r2SCAN+rVV10 with independent particles and HSE06's gap, where absorption reaches 1 per μm predicts that Y₄CdBr₁₂ (C2/m) (remark: by direct transitions alone, 0.50 eV above the indirect gap) has a photon energy at which the absorption coefficient reaches 1 μm⁻¹ of 1.43 eV.

r2SCAN+rVV10 with independent particles and r2SCAN+rVV10's gap, where absorption reaches 1 per μm gives defect chalcopyrite CdIn2Te4 (I-4) a photon energy at which the absorption coefficient reaches 1 μm⁻¹ of 1.42 eV.

r2SCAN with independent particles and r2SCAN's gap, where absorption reaches 1 per μm gives cubic K2SiH6 (Fm-3m) (remark: by direct transitions alone, 1.40 eV above the indirect gap) a photon energy at which the absorption coefficient reaches 1 μm⁻¹ of 3.93 eV.

r2SCAN with independent particles and HSE06's gap, where absorption reaches 1 per μm gives β-TeO₂ (Pbca) a photon energy at which the absorption coefficient reaches 1 μm⁻¹ of 3.70 eV.

r2SCAN with independent particles and r2SCAN's gap, where absorption reaches 1 per μm gives AgLaOTe (P4/nmm) a photon energy at which the absorption coefficient reaches 1 μm⁻¹ of 2.12 eV.

r2SCAN with independent particles and HSE06's gap, where absorption reaches 1 per μm gives Na₂SnI₄ (Fmmm) (gap: HSE06, wavelength: 589, thickness: 500) (remark: by direct transitions alone, 0.17 eV above the indirect gap) a photon energy at which the absorption coefficient reaches 1 μm⁻¹ of 2.55 eV.

r2SCAN+rVV10 with independent particles and HSE06's gap, where absorption reaches 1 per μm predicts that InGa3Se4 (R3m) (gap: HSE06, wavelength: 589, thickness: 500) has a photon energy at which the absorption coefficient reaches 1 μm⁻¹ of 1.76 eV.

r2SCAN+rVV10 with independent particles and HSE06's gap, where absorption reaches 1 per μm gives Li₂CuVS₄ (P4̄2m) (remark: by direct transitions alone, 0.53 eV above the indirect gap) a photon energy at which the absorption coefficient reaches 1 μm⁻¹ of 2.87 eV.

r2SCAN+rVV10 with independent particles and HSE06's gap, where absorption reaches 1 per μm gives Li₂HgSiTe₄ (I4̄2m) (gap: HSE06, wavelength: 2000, thickness: 500) a photon energy at which the absorption coefficient reaches 1 μm⁻¹ of 1.71 eV.

r2SCAN with independent particles and HSE06's gap, where absorption reaches 1 per μm predicts that MgZn₃S₄ (P4̄3m) has a photon energy at which the absorption coefficient reaches 1 μm⁻¹ of 3.60 eV.

r2SCAN+rVV10 with independent particles and HSE06's gap, where absorption reaches 1 per μm predicts that ZrBrCl (R3m) (remark: by direct transitions alone, 0.72 eV above the indirect gap) has a photon energy at which the absorption coefficient reaches 1 μm⁻¹ of 2.00 eV.

r2SCAN with independent particles and r2SCAN's gap, where absorption reaches 1 per μm predicts that Li₂Cd₃SiAs₄ (I4̄2m) has a photon energy at which the absorption coefficient reaches 1 μm⁻¹ of 0.88 eV.